First-principles data

triclinic ZrWSn2Se3S5 (P1); AM05 (remark: doubtful: it includes the strain energy of another functional's geometry); formation energy referenced to the C2/m phases of ZrWSn2S8 and ZrWSn2Se8 -11.26 meV/atom
ZrWSn2Se6S2 (C2/m); AM05 (remark: doubtful: it includes the strain energy of another functional's geometry); formation energy referenced to the C2/m phases of ZrWSn2S8 and ZrWSn2Se8 4.458 meV/atom